Compound; Case; Functional; Remark; Result
gas-phase reaction MoO₂(OH)Br + H₂O → MoO₂(OH)₂ + HBr; -; r2SCAN-D4//ωB97X-D3(BJ); the same calculation in ωB97M-V missed its lab check on activation energies; activation enthalpy at 298 K relative to the separated reactants on the singlet surface 31.9 kJ/mol
2L GaS in the parallel AbbA BccB structure; compressive normal stress of 8 GPa across the layers, letters run bottom to top, capital letters denote anions; HSE06-D3(BJ) on r2SCAN+rVV10 geometries; not checked against measurements; electrostatic potential difference (vacuum above minus vacuum below) -28.2 mV